Calculated properties

crystal  symmetry  system  theory  density of states within about 0.4 eV of the Fermi energy [states/eV per atom]
PtHg2GaPb2  R-3m  -  r2SCAN+rVV10  0.350
BaSn5  P6/mmm  Ge substituting for Sn (4-fold site), 20% Ge  DFT-PBE  0.477